r2SCAN+SOC predicts that the (1 0 0) LaPtAlSi₂ surface (I4mm) (13.0 Å film) has a work function Φ of 3.94 eV.